Relaxed structures from a DFT study of the intrinsic stacking fault on (111) in a random zinc-blende Cd0.75Hg0.25Te alloy

They can include metastable forms and reference structures, such as a clean host or a free molecule. Learned potentials proposed many of the starting structures, and made any amorphous part.

The alloy (54 Cd, 18 Hg and 72 Te atoms), relaxed in r2SCAN:
144
Lattice="13.919 -8.0361 0 0 16.0723 0 0 -2.6787 22.7486" pbc="T T T"
Cd 11.607 -6.695 0.474
Cd 4.637 -2.68 0.476
Cd 9.282 -2.676 0.475
Hg 13.916 -2.678 0.469
Cd 2.319 1.34 0.471
Cd 6.96 1.335 0.472
Cd 11.597 1.341 0.473
Cd 4.637 5.357 0.475
Cd 9.281 5.352 0.474
Hg 2.319 9.376 0.471
Hg 6.961 9.371 0.48
Cd -0.001 13.392 0.473
Te 11.596 -6.698 3.312
Te 4.641 -2.672 3.315
Te 9.279 -2.676 3.315
Te 2.326 1.337 3.31
Te 6.96 1.341 3.313
Te 11.592 1.339 3.311
Te -0.001 5.367 3.315
Te 4.639 5.358 3.314
Te 9.279 5.359 3.315
Te 2.321 9.373 3.315
Te 6.967 9.373 3.326
Te 0 13.402 3.312
Cd 9.285 -5.352 4.261
Cd 2.318 -1.34 4.262
Cd 6.961 -1.337 4.262
Cd 11.597 -1.338 4.26
Hg 0.002 2.683 4.262
Cd 4.639 2.679 4.26
Cd 9.278 2.681 4.262
Cd 2.322 6.695 4.262
Cd 6.958 6.693 4.261
Cd 11.599 6.699 4.26
Hg 0.001 10.717 4.261
Hg 4.64 10.715 4.266
Te 9.274 -5.354 7.099
Te 2.329 -1.346 7.1
Te 6.96 -1.339 7.102
Te 11.599 -1.33 7.099
Te 0.002 2.679 7.106
Te 4.638 2.677 7.1
Te 9.278 2.678 7.101
Te 2.319 6.695 7.102
Te 6.952 6.69 7.1
Te 11.599 6.688 7.098
Te 0 10.714 7.111
Te 4.64 10.713 7.116
Cd 6.96 -4.016 8.05
Hg 11.598 -4.016 8.05
Hg 0.001 -0.004 8.048
Cd 4.641 0.001 8.05
Cd 9.277 0 8.05
Cd 2.323 4.019 8.048
Cd 6.959 4.015 8.046
Cd 11.596 4.015 8.05
Hg 9.279 8.035 8.048
Cd 0.002 8.034 8.05
Cd 4.64 8.032 8.05
Cd 2.319 12.053 8.051
Te 6.959 -4.006 10.888
Te 11.597 -4.017 10.899
Te -0.001 -0.001 10.897
Te 4.639 0.002 10.889
Te 9.279 0.002 10.889
Te 2.308 4.012 10.886
Te 6.959 4.01 10.885
Te 11.606 4.012 10.888
Te 0.001 8.036 10.89
Te 4.635 8.039 10.889
Te 9.283 8.039 10.891
Te 2.32 12.054 10.892
Cd 11.601 -6.695 11.841
Cd 4.636 -2.677 11.84
Cd 9.278 -2.675 11.842
Cd 13.918 -2.676 11.843
Cd 2.321 1.338 11.842
Cd 6.959 1.337 11.844
Cd 11.599 1.338 11.84
Hg 4.637 5.356 11.836
Hg 9.279 5.356 11.84
Cd 2.319 9.377 11.843
Hg 6.959 9.377 11.841
Cd 0 13.392 11.839
Te 11.599 -6.696 14.688
Te 4.645 -2.674 14.685
Te 9.28 -2.679 14.688
Te 2.319 1.338 14.687
Te 6.96 1.337 14.688
Te 11.599 1.333 14.685
Te 0.001 5.359 14.689
Te 4.639 5.351 14.689
Te 9.276 5.361 14.692
Te 13.918 5.363 14.685
Te 2.316 9.375 14.687
Te 6.961 9.377 14.693
Cd 6.958 -4.018 15.639
Cd 11.6 -4.018 15.638
Cd -0.001 0.002 15.642
Cd 4.64 0.001 15.639
Cd 9.278 0 15.639
Cd 2.318 4.016 15.637
Cd 6.962 4.014 15.635
Hg 11.598 4.017 15.644
Cd 0 8.038 15.642
Hg 4.64 8.033 15.646
Cd 9.279 8.038 15.638
Hg 2.319 12.056 15.643
Te 6.96 -4.012 18.484
Te 11.598 -4.018 18.484
Te -0.001 0.001 18.486
Te 4.634 -0.002 18.484
Te 9.283 -0.003 18.484
Te 2.322 4.019 18.484
Te 6.959 4.02 18.482
Te 11.607 4.014 18.494
Te 0 8.036 18.486
Te 4.638 8.034 18.496
Te 9.281 8.038 18.484
Te 2.322 12.055 18.495
Cd 11.599 -6.695 19.432
Cd 4.643 -2.678 19.435
Cd 9.279 -2.679 19.433
Cd 2.318 1.342 19.432
Hg 6.959 1.341 19.439
Cd 11.598 1.336 19.435
Cd 0.001 5.355 19.426
Cd 4.642 5.356 19.434
Hg 9.282 5.356 19.441
Cd 2.318 9.376 19.432
Hg 6.96 9.377 19.445
Cd 0.003 13.398 19.433
Te 11.591 -6.701 22.27
Te 4.64 -2.68 22.275
Te 9.279 -2.68 22.273
Te 13.912 -2.675 22.266
Te 2.324 1.336 22.271
Te 6.959 1.338 22.285
Te 11.601 1.339 22.274
Te 4.641 5.351 22.272
Te 9.288 5.352 22.284
Te 2.32 9.383 22.272
Te 6.96 9.378 22.288
Te 0.002 13.393 22.274

The alloy (54 Cd, 18 Hg and 72 Te atoms), relaxed in r2SCAN:
144
Lattice="13.919 -8.0361 0 0 16.0723 0 2.3198 1.3394 22.7485" pbc="T T T"
Cd 9.282 -2.676 0.475
Hg 13.916 -2.677 0.469
Cd 2.319 1.341 0.472
Cd 6.96 1.336 0.472
Cd 11.597 1.342 0.473
Cd 4.637 5.358 0.475
Cd 9.281 5.353 0.474
Cd 13.919 5.357 0.473
Hg 2.319 9.376 0.471
Hg 6.961 9.372 0.479
Cd 11.607 9.378 0.474
Cd 4.638 13.393 0.476
Te 9.278 -2.678 3.315
Te 13.917 -2.672 3.315
Te 2.325 1.334 3.311
Te 6.958 1.338 3.314
Te 11.591 1.337 3.311
Te 4.637 5.355 3.314
Te 9.278 5.356 3.315
Te 13.917 5.364 3.312
Te 2.319 9.371 3.315
Te 6.965 9.371 3.325
Te 11.595 9.372 3.312
Te 4.64 13.398 3.315
Hg 13.92 -5.355 4.263
Cd 6.96 -1.34 4.263
Cd 11.596 -1.34 4.26
Cd 4.638 2.677 4.261
Cd 9.276 2.679 4.262
Hg 13.918 2.678 4.261
Cd 2.32 6.693 4.261
Cd 6.957 6.691 4.26
Cd 11.598 6.697 4.26
Hg 4.639 10.713 4.265
Cd 9.284 10.718 4.261
Cd 2.317 14.73 4.262
Te 13.923 -5.355 7.107
Te 6.962 -1.337 7.102
Te 11.601 -1.328 7.099
Te 4.64 2.679 7.101
Te 9.279 2.68 7.101
Te 13.92 2.68 7.11
Te 2.32 6.698 7.101
Te 6.952 6.693 7.099
Te 11.601 6.691 7.098
Te 4.642 10.716 7.115
Te 9.276 10.72 7.1
Te 2.33 14.729 7.1
Cd 9.279 0.002 8.05
Cd 2.325 4.021 8.048
Cd 6.96 4.018 8.047
Cd 11.597 4.017 8.049
Cd 4.64 8.035 8.048
Hg 9.28 8.036 8.047
Hg 13.921 8.034 8.049
Hg 11.599 -4.014 8.051
Cd 4.643 0.002 8.05
Cd 13.922 0 8.05
Cd 2.32 12.055 8.05
Cd 6.962 12.058 8.052
Te 11.596 -4.018 10.899
Te 4.64 0 10.89
Te 9.279 0.001 10.889
Te 13.919 -0.001 10.891
Te 2.308 4.012 10.886
Te 6.958 4.011 10.886
Te 11.606 4.011 10.887
Te 4.632 8.039 10.887
Te 9.283 8.037 10.891
Te 13.918 8.033 10.899
Te 2.32 12.052 10.891
Te 6.958 12.063 10.89
Cd 9.277 -2.677 11.843
Cd 13.917 -2.677 11.843
Cd 2.321 1.336 11.838
Cd 6.958 1.336 11.841
Cd 11.598 1.336 11.842
Hg 4.636 5.356 11.837
Hg 9.279 5.355 11.84
Cd 13.919 5.356 11.84
Cd 2.317 9.376 11.846
Hg 6.959 9.375 11.839
Cd 11.601 9.375 11.841
Cd 4.637 13.394 11.84
Te 9.281 -2.678 14.688
Te 13.918 -2.678 14.688
Te 2.319 1.343 14.683
Te 6.966 1.342 14.685
Te 11.599 1.338 14.687
Te 4.639 5.356 14.692
Te 9.279 5.356 14.695
Te 13.918 5.351 14.686
Te 2.319 9.377 14.69
Te 6.959 9.368 14.691
Te 11.595 9.379 14.687
Te 4.634 13.392 14.685
Cd 11.598 -4.019 15.638
Hg 4.642 0 15.642
Cd 9.279 -0.003 15.639
Cd 13.919 0 15.638
Cd 2.318 4.018 15.639
Cd 6.959 4.018 15.637
Cd 11.598 4.016 15.639
Cd 4.636 8.034 15.638
Cd 9.282 8.035 15.638
Hg 13.918 8.035 15.646
Cd 2.318 12.055 15.643
Hg 6.957 12.053 15.646
Te 11.601 -4.015 18.484
Te 4.642 0.002 18.494
Te 9.28 0.007 18.483
Te 13.918 0.001 18.484
Te 2.319 4.02 18.484
Te 6.954 4.017 18.484
Te 11.603 4.016 18.484
Te 4.642 8.037 18.485
Te 9.28 8.039 18.484
Te 13.927 8.033 18.494
Te 2.321 12.055 18.486
Te 6.958 12.054 18.495
Hg 9.281 -2.676 19.444
Cd 13.92 -2.677 19.431
Cd 2.324 1.345 19.432
Cd 6.963 1.341 19.435
Cd 11.599 1.339 19.434
Cd 4.638 5.361 19.432
Hg 9.278 5.359 19.44
Cd 13.918 5.355 19.435
Cd 2.321 9.374 19.426
Cd 6.962 9.375 19.434
Hg 11.602 9.377 19.441
Cd 4.638 13.395 19.432
Te 9.28 -2.675 22.287
Te 13.911 -2.683 22.27
Te 2.323 1.34 22.273
Te 6.96 1.34 22.275
Te 11.599 1.34 22.274
Te 4.644 5.355 22.271
Te 9.279 5.357 22.286
Te 13.921 5.359 22.274
Te 2.313 9.38 22.266
Te 6.962 9.371 22.272
Te 11.608 9.371 22.284
Te 4.64 13.402 22.272

The alloy (54 Cd, 18 Hg and 72 Te atoms), relaxed in r2SCAN:
144
Lattice="13.919 -8.0361 0 0 16.0723 0 -2.3198 1.3394 22.7485" pbc="T T T"
Cd 11.607 -6.694 0.475
Cd 9.282 -2.676 0.474
Cd 2.319 1.341 0.472
Cd 6.959 1.336 0.472
Cd 11.597 1.342 0.473
Hg -0.003 5.359 0.468
Cd 4.636 5.358 0.475
Cd 9.28 5.353 0.474
Hg 2.319 9.376 0.471
Hg 6.96 9.372 0.479
Cd -0.001 13.393 0.473
Cd 4.637 13.393 0.476
Te 4.642 -2.674 3.314
Te 9.28 -2.678 3.314
Te 2.327 1.334 3.311
Te 6.961 1.338 3.314
Te 11.594 1.337 3.311
Te 0.001 5.364 3.315
Te 4.64 5.355 3.314
Te 9.281 5.357 3.316
Te 2.322 9.371 3.315
Te 6.968 9.371 3.325
Te 11.597 9.373 3.313
Te 0.001 13.4 3.312
Cd 9.287 -5.354 4.261
Cd 6.962 -1.34 4.262
Cd 11.598 -1.34 4.26
Hg 0.004 2.681 4.263
Cd 4.641 2.677 4.26
Cd 9.279 2.679 4.262
Cd 2.323 6.693 4.261
Cd 6.96 6.691 4.261
Cd 11.6 6.697 4.261
Hg 0.002 10.714 4.261
Hg 4.641 10.713 4.266
Cd 2.32 14.73 4.262
Te 9.273 -5.352 7.1
Te 2.328 -1.344 7.1
Te 6.959 -1.337 7.102
Te 11.598 -1.328 7.098
Te 0.001 2.681 7.107
Te 4.637 2.679 7.1
Te 9.276 2.68 7.101
Te 2.317 6.698 7.102
Te 6.95 6.693 7.1
Te 11.598 6.691 7.099
Te -0.001 10.716 7.11
Te 4.639 10.716 7.116
Hg 11.596 -4.014 8.05
Cd 4.64 0.002 8.049
Cd 9.277 0.002 8.05
Cd 2.322 4.021 8.048
Cd 6.957 4.018 8.047
Cd 11.595 4.017 8.048
Cd 0 8.036 8.05
Cd 4.638 8.035 8.048
Hg 9.277 8.037 8.05
Hg 0 16.07 8.049
Cd 6.959 -4.014 8.05
Cd 2.317 12.055 8.052
Te 6.959 -4.007 10.889
Te 11.597 -4.018 10.899
Te 4.64 0 10.889
Te 9.28 0.001 10.89
Te 2.309 4.012 10.886
Te 6.958 4.01 10.885
Te 11.608 4.011 10.886
Te 0 8.035 10.89
Te 4.634 8.039 10.887
Te 9.282 8.037 10.893
Te 2.321 12.052 10.893
Te 0 16.07 10.898
Cd 11.601 -6.698 11.837
Cd 9.279 -2.676 11.842
Cd 2.321 1.337 11.839
Cd 6.959 1.336 11.843
Cd 11.599 1.336 11.842
Cd -0.002 5.359 11.843
Hg 4.637 5.356 11.838
Hg 9.279 5.355 11.838
Cd 2.317 9.376 11.843
Hg 6.96 9.376 11.841
Cd 0.002 13.392 11.839
Cd 4.636 13.394 11.843
Te 11.598 -6.693 14.685
Te 4.642 -2.677 14.687
Te 9.28 -2.679 14.688
Te 2.327 1.342 14.685
Te 6.961 1.337 14.687
Te 11.6 1.339 14.688
Te 0 5.356 14.688
Te 4.64 5.356 14.693
Te 9.28 5.352 14.691
Te 2.32 9.368 14.686
Te 6.956 9.378 14.694
Te -0.004 13.393 14.685
Cd 6.958 -4.016 15.638
Cd 11.599 -4.017 15.641
Hg 0.001 0.003 15.644
Cd 4.64 -0.003 15.639
Cd 9.281 -0.001 15.638
Cd 2.32 4.018 15.637
Cd 6.958 4.016 15.637
Cd 11.6 4.017 15.641
Cd -0.001 8.035 15.638
Cd 4.641 8.033 15.637
Hg 9.277 8.035 15.646
Hg 2.317 12.054 15.647
Te 6.961 -4.016 18.483
Te 11.598 -4.016 18.485
Te 0.002 0.002 18.495
Te 4.64 0.007 18.483
Te 9.278 0.001 18.484
Te 2.314 4.017 18.483
Te 6.963 4.016 18.484
Te 11.599 4.018 18.485
Te 0.001 8.037 18.484
Te 4.64 8.039 18.483
Te 9.287 8.033 18.496
Te 2.318 12.053 18.495
Cd 11.603 -6.691 19.434
Hg 4.641 -2.677 19.443
Cd 9.279 -2.677 19.431
Cd 2.323 1.341 19.435
Cd 6.959 1.339 19.433
Cd 11.6 1.338 19.426
Cd -0.002 5.361 19.431
Hg 4.639 5.359 19.44
Cd 9.278 5.354 19.436
Cd 2.322 9.375 19.433
Hg 6.962 9.376 19.442
Cd -0.002 13.394 19.432
Te 11.601 -6.697 22.275
Te 4.639 -2.675 22.286
Te 9.271 -2.683 22.27
Te 2.32 1.34 22.275
Te 6.959 1.34 22.273
Te 11.592 1.344 22.266
Te 0.004 5.355 22.27
Te 4.639 5.357 22.286
Te 9.28 5.358 22.275
Te 2.321 9.37 22.271
Te 6.968 9.371 22.285
Te -0.001 13.402 22.272

The alloy (54 Cd, 18 Hg and 72 Te atoms), relaxed in r2SCAN:
144
Lattice="13.919 -8.0361 0 0 16.0723 0 2.3198 1.3394 22.7486" pbc="T T T"
Cd 9.282 -2.676 0.473
Hg 13.915 -2.677 0.476
Cd 2.318 1.341 0.47
Cd 6.959 1.336 0.472
Cd 11.598 1.342 0.472
Cd 4.635 5.359 0.476
Cd 9.281 5.354 0.473
Cd 13.92 5.356 0.471
Hg 2.32 9.376 0.478
Hg 6.962 9.373 0.483
Cd 11.608 9.378 0.472
Cd 4.638 13.392 0.473
Te 9.279 -2.677 3.313
Te 13.919 -2.67 3.32
Te 2.326 1.335 3.31
Te 6.96 1.34 3.313
Te 11.592 1.338 3.311
Te 4.639 5.356 3.315
Te 9.28 5.358 3.315
Te 13.919 5.365 3.311
Te 2.321 9.372 3.32
Te 6.968 9.373 3.327
Te 11.597 9.373 3.311
Te 4.642 13.399 3.312
Hg 13.921 -5.356 4.263
Cd 6.961 -1.339 4.261
Cd 11.596 -1.338 4.261
Cd 4.639 2.678 4.26
Cd 9.278 2.681 4.262
Hg 13.919 2.68 4.262
Cd 2.323 6.694 4.264
Cd 6.959 6.692 4.261
Cd 11.6 6.698 4.259
Hg 4.641 10.716 4.267
Cd 9.287 10.72 4.261
Cd 2.319 14.731 4.261
Te 13.92 -5.357 7.107
Te 6.959 -1.339 7.101
Te 11.598 -1.329 7.1
Te 4.636 2.677 7.1
Te 9.276 2.679 7.102
Te 13.917 2.679 7.111
Te 2.317 6.696 7.104
Te 6.95 6.691 7.1
Te 11.598 6.689 7.097
Te 4.64 10.714 7.116
Te 9.274 10.718 7.1
Te 2.328 14.727 7.098
Cd 4.64 0 8.049
Cd 2.322 4.019 8.049
Cd 6.956 4.017 8.046
Cd 11.594 4.016 8.049
Hg 9.278 8.035 8.048
Hg 13.919 8.032 8.048
Hg 11.597 -4.015 8.052
Cd 9.276 0.001 8.05
Cd 13.919 -0.001 8.051
Cd 4.639 8.034 8.05
Cd 2.317 12.054 8.05
Cd 6.96 12.057 8.051
Te 11.599 -4.017 10.901
Te 4.641 0 10.888
Te 9.28 0.002 10.89
Te 13.921 0.001 10.892
Te 2.31 4.013 10.887
Te 6.957 4.012 10.885
Te 11.607 4.013 10.887
Te 4.637 8.041 10.889
Te 9.286 8.036 10.891
Te 13.921 8.035 10.897
Te 2.321 12.053 10.891
Te 6.962 12.064 10.889
Cd 9.28 -2.675 11.84
Cd 13.919 -2.675 11.839
Cd 2.323 1.337 11.835
Cd 6.959 1.338 11.838
Cd 11.6 1.338 11.837
Hg 4.637 5.357 11.835
Hg 9.279 5.354 11.837
Cd 13.921 5.357 11.834
Cd 2.321 9.377 11.841
Hg 6.964 9.376 11.837
Cd 11.603 9.375 11.837
Cd 4.638 13.393 11.835
Te 9.28 -2.678 14.68
Te 13.918 -2.679 14.678
Te 2.32 1.348 14.675
Te 6.958 1.339 14.677
Te 11.599 1.339 14.677
Te 4.637 5.357 14.684
Te 9.272 5.352 14.682
Te 13.92 5.35 14.673
Te 2.314 9.372 14.679
Te 6.967 9.372 14.683
Te 11.599 9.38 14.677
Te 4.647 13.395 14.673
Cd 13.917 -5.359 15.629
Cd 6.963 -1.338 15.63
Cd 11.598 -1.339 15.628
Cd 4.641 2.677 15.629
Cd 9.279 2.674 15.628
Cd 13.918 2.677 15.633
Cd 2.318 6.696 15.63
Cd 6.957 6.695 15.627
Hg 11.599 6.693 15.627
Hg 4.641 10.714 15.631
Cd 9.283 10.718 15.631
Hg 2.322 14.733 15.625
Te 13.926 -5.354 18.473
Te 6.953 -1.335 18.474
Te 11.602 -1.335 18.473
Te 4.642 2.68 18.475
Te 9.279 2.672 18.474
Te 13.917 2.679 18.476
Te 2.319 6.696 18.476
Te 6.955 6.7 18.475
Te 11.6 6.694 18.479
Te 4.641 10.715 18.485
Te 9.278 10.714 18.476
Te 2.317 14.735 18.48
Hg 9.279 -2.679 19.435
Cd 13.917 -2.678 19.425
Cd 2.323 1.341 19.425
Cd 6.96 1.34 19.429
Cd 11.598 1.34 19.428
Cd 4.638 5.358 19.428
Hg 9.278 5.357 19.434
Cd 13.92 5.356 19.427
Cd 2.32 9.375 19.421
Cd 6.962 9.376 19.429
Hg 11.602 9.377 19.433
Cd 4.637 13.395 19.424
Te 9.281 -2.676 22.284
Te 13.913 -2.682 22.27
Te 2.322 1.338 22.271
Te 6.959 1.339 22.274
Te 11.599 1.34 22.273
Te 4.642 5.356 22.272
Te 9.277 5.357 22.286
Te 13.92 5.358 22.273
Te 2.315 9.38 22.268
Te 6.962 9.373 22.274
Te 11.607 9.373 22.283
Te 4.64 13.399 22.27

The alloy (54 Cd, 18 Hg and 72 Te atoms), relaxed in r2SCAN:
144
Lattice="13.919 -8.0361 0 0 16.0723 0 -2.3198 1.3394 22.7486" pbc="T T T"
Cd 11.607 -6.694 0.473
Cd 9.282 -2.676 0.474
Cd 2.318 1.341 0.47
Cd 6.959 1.337 0.472
Cd 11.598 1.341 0.473
Hg -0.003 5.36 0.475
Cd 4.635 5.359 0.474
Cd 9.28 5.354 0.473
Hg 2.321 9.376 0.477
Hg 6.962 9.373 0.484
Cd 0.001 13.391 0.472
Cd 4.638 13.392 0.474
Te 4.641 -2.673 3.313
Te 9.279 -2.677 3.314
Te 2.326 1.335 3.309
Te 6.959 1.34 3.313
Te 11.592 1.338 3.311
Te -0.001 5.366 3.319
Te 4.638 5.356 3.314
Te 9.279 5.358 3.314
Te 2.321 9.372 3.319
Te 6.967 9.372 3.328
Te 11.596 9.373 3.311
Te -0.001 13.401 3.311
Cd 9.287 -5.352 4.261
Cd 6.96 -1.338 4.262
Cd 11.596 -1.338 4.261
Hg 0.002 2.681 4.263
Cd 4.639 2.678 4.26
Cd 9.277 2.681 4.261
Cd 2.323 6.694 4.264
Cd 6.958 6.691 4.261
Cd 11.599 6.698 4.259
Hg 0 10.716 4.262
Hg 4.641 10.715 4.268
Cd 2.319 14.731 4.261
Te 9.276 -5.354 7.1
Te 2.33 -1.345 7.099
Te 6.962 -1.338 7.102
Te 11.6 -1.329 7.1
Te 0.004 2.679 7.107
Te 4.639 2.677 7.1
Te 9.279 2.679 7.101
Te 2.32 6.697 7.104
Te 6.953 6.691 7.1
Te 11.601 6.689 7.097
Te 0.001 10.714 7.111
Te 4.642 10.714 7.117
Cd 4.642 0.001 8.049
Cd 2.325 4.02 8.049
Cd 6.959 4.017 8.046
Cd 11.597 4.016 8.049
Hg 9.281 8.035 8.048
Hg 0.002 16.068 8.048
Cd 6.962 -4.015 8.051
Hg 11.599 -4.016 8.051
Cd 9.279 0.001 8.05
Cd 0.002 8.035 8.052
Cd 4.641 8.034 8.05
Cd 2.32 12.054 8.051
Te 6.958 -4.008 10.89
Te 11.595 -4.017 10.9
Te 4.637 0.001 10.889
Te 9.277 0.002 10.89
Te 2.307 4.014 10.887
Te 6.954 4.012 10.885
Te 11.605 4.012 10.887
Te -0.001 8.036 10.892
Te 4.634 8.041 10.889
Te 9.282 8.036 10.891
Te 2.318 12.054 10.892
Te -0.002 16.071 10.897
Cd 11.6 -6.698 11.835
Cd 9.277 -2.675 11.838
Cd 2.319 1.338 11.835
Cd 6.956 1.338 11.838
Cd 11.597 1.337 11.839
Cd -0.004 5.36 11.839
Hg 4.634 5.358 11.836
Hg 9.277 5.354 11.835
Cd 2.318 9.378 11.84
Hg 6.961 9.376 11.837
Cd -0.002 13.394 11.835
Cd 4.635 13.394 11.836
Te 11.599 -6.692 14.676
Te 4.646 -2.677 14.675
Te 9.28 -2.678 14.679
Te 2.319 1.349 14.674
Te 6.959 1.339 14.677
Te 11.599 1.338 14.679
Te -0.002 5.357 14.679
Te 4.638 5.356 14.685
Te 9.273 5.352 14.681
Te 2.313 9.372 14.678
Te 6.967 9.372 14.683
Te 0 13.387 14.675
Cd 9.281 -5.355 15.629
Hg 2.322 -1.338 15.624
Cd 6.961 -1.339 15.631
Cd 11.599 -1.339 15.63
Cd -0.001 2.678 15.631
Cd 4.641 2.678 15.628
Cd 9.279 2.674 15.628
Cd 2.319 6.696 15.628
Cd 6.956 6.696 15.624
Hg 11.599 6.694 15.629
Cd -0.001 10.714 15.634
Hg 4.642 10.714 15.631
Te 9.287 -5.354 18.474
Te 2.315 -1.335 18.477
Te 6.963 -1.337 18.475
Te 11.6 -1.339 18.476
Te 0.002 2.679 18.475
Te 4.642 2.671 18.473
Te 9.28 2.679 18.475
Te 2.317 6.699 18.474
Te 6.963 6.693 18.472
Te 11.598 6.699 18.484
Te 0.002 10.715 18.477
Te 4.641 10.714 18.482
Cd 11.602 -6.693 19.427
Hg 4.636 -2.677 19.435
Cd 9.279 -2.678 19.426
Cd 2.322 1.342 19.428
Cd 6.961 1.338 19.429
Cd 11.601 1.34 19.421
Cd 0 5.358 19.426
Hg 4.64 5.356 19.433
Cd 9.28 5.355 19.429
Cd 2.322 9.376 19.427
Hg 6.962 9.374 19.434
Cd -0.002 13.392 19.424
Te 11.601 -6.698 22.273
Te 4.641 -2.676 22.285
Te 9.273 -2.681 22.271
Te 2.32 1.339 22.274
Te 6.959 1.34 22.273
Te 11.594 1.344 22.268
Te 0.002 5.356 22.271
Te 4.638 5.357 22.285
Te 9.281 5.358 22.274
Te 2.322 9.373 22.273
Te 6.967 9.372 22.284
Te 0.001 13.399 22.27

The alloy (54 Cd, 18 Hg and 72 Te atoms), relaxed in r2SCAN:
144
Lattice="13.919 -8.0361 0 0 16.0723 0 0 -2.6787 22.7485" pbc="T T T"
Cd 11.607 -6.695 0.474
Cd 4.638 -2.682 0.474
Cd 9.282 -2.676 0.475
Hg 13.916 -2.677 0.476
Cd 2.318 1.34 0.471
Cd 6.959 1.337 0.472
Cd 11.598 1.341 0.472
Cd 4.635 5.358 0.474
Cd 9.28 5.352 0.472
Hg 2.32 9.375 0.477
Hg 6.961 9.371 0.484
Cd 0 13.39 0.471
Te 11.597 -6.7 3.312
Te 4.641 -2.674 3.313
Te 9.279 -2.678 3.315
Te 2.326 1.334 3.31
Te 6.959 1.339 3.313
Te 11.592 1.337 3.311
Te -0.001 5.365 3.32
Te 4.639 5.355 3.314
Te 9.279 5.357 3.314
Te 2.321 9.371 3.319
Te 6.967 9.371 3.328
Te 0 13.4 3.31
Cd 9.287 -5.353 4.261
Cd 2.319 -1.342 4.261
Cd 6.96 -1.339 4.261
Cd 11.596 -1.339 4.261
Hg 0.002 2.68 4.264
Cd 4.639 2.678 4.26
Cd 9.277 2.68 4.261
Cd 2.323 6.693 4.264
Cd 6.959 6.69 4.261
Cd 11.599 6.697 4.259
Hg 0 10.716 4.261
Hg 4.641 10.714 4.267
Te 9.275 -5.351 7.1
Te 2.329 -1.343 7.098
Te 6.96 -1.336 7.102
Te 11.599 -1.327 7.1
Te 0.003 2.682 7.108
Te 4.638 2.68 7.101
Te 9.277 2.681 7.101
Te 2.319 6.699 7.104
Te 6.952 6.693 7.1
Te 11.599 6.691 7.097
Te 0 10.717 7.111
Te 4.641 10.717 7.116
Hg 0.001 -0.002 8.048
Cd 4.641 0.003 8.049
Cd 2.323 4.022 8.05
Cd 6.958 4.019 8.048
Cd 11.595 4.018 8.049
Cd 4.64 8.036 8.05
Hg 9.28 8.037 8.048
Cd 6.961 -4.013 8.05
Hg 11.598 -4.013 8.051
Cd 9.277 0.004 8.05
Cd 0.001 8.037 8.051
Cd 2.318 12.056 8.05
Te 6.96 -4.01 10.889
Te 11.597 -4.019 10.9
Te 0 -0.004 10.897
Te 4.638 -0.001 10.889
Te 9.278 0 10.89
Te 2.309 4.011 10.888
Te 6.956 4.009 10.887
Te 11.606 4.01 10.888
Te 0.001 8.034 10.891
Te 4.636 8.039 10.889
Te 9.284 8.034 10.891
Te 2.32 12.051 10.891
Cd 11.601 -6.699 11.835
Cd 4.636 -2.68 11.833
Cd 9.279 -2.677 11.838
Cd 13.917 -2.677 11.84
Cd 2.321 1.335 11.836
Cd 6.957 1.335 11.84
Cd 11.599 1.335 11.837
Hg 4.636 5.356 11.836
Hg 9.278 5.353 11.838
Cd 2.319 9.375 11.84
Hg 6.962 9.375 11.838
Cd 0 13.391 11.834
Te 11.598 -6.69 14.676
Te 4.647 -2.675 14.672
Te 9.28 -2.677 14.678
Te 2.319 1.35 14.675
Te 6.958 1.339 14.678
Te 11.6 1.339 14.677
Te -0.001 5.358 14.68
Te 4.639 5.358 14.685
Te 9.274 5.354 14.683
Te 2.313 9.373 14.677
Te 6.966 9.374 14.684
Te 0.002 13.388 14.674
Cd 9.279 -5.354 15.63
Cd 13.917 -5.358 15.632
Hg 2.322 -1.338 15.625
Cd 6.962 -1.337 15.63
Cd 11.599 -1.338 15.629
Cd 4.642 2.678 15.628
Cd 9.279 2.675 15.626
Cd 2.319 6.697 15.631
Cd 6.959 6.698 15.628
Hg 11.6 6.695 15.628
Cd -0.001 10.715 15.633
Hg 4.641 10.715 15.628
Te 9.281 -5.354 18.475
Te 2.321 -1.337 18.48
Te 6.96 -1.347 18.474
Te 11.599 -1.339 18.475
Te 0 2.679 18.476
Te 4.637 2.682 18.474
Te 9.283 2.675 18.472
Te 13.917 2.68 18.476
Te 2.322 6.697 18.477
Te 6.959 6.696 18.476
Te 11.605 6.701 18.48
Te 4.633 10.719 18.48
Cd 11.598 -6.692 19.426
Cd 4.639 -2.675 19.429
Cd 9.281 -2.678 19.429
Cd 2.32 1.342 19.425
Hg 6.96 1.337 19.432
Cd 11.6 1.339 19.428
Cd 0.002 5.358 19.42
Cd 4.643 5.36 19.428
Hg 9.282 5.358 19.434
Cd 2.316 9.374 19.425
Hg 6.957 9.375 19.437
Cd 0.002 13.394 19.425
Te 11.593 -6.7 22.271
Te 4.639 -2.68 22.274
Te 9.279 -2.679 22.274
Te 13.914 -2.675 22.267
Te 2.322 1.337 22.271
Te 6.957 1.339 22.284
Te 11.6 1.339 22.273
Te 4.642 5.354 22.273
Te 9.287 5.353 22.283
Te 2.32 9.38 22.27
Te 6.961 9.377 22.286
Te 0.002 13.392 22.272
